DFT results

formula	symmetry	case	method	remark	theoretical VBM–CBM gap [eV]
orthorhombic B2Co3Zn2	Cmmm	alternating spin-up and spin-down (001) planes	HISS	doubtful: the cell isn't fully relaxed	0.00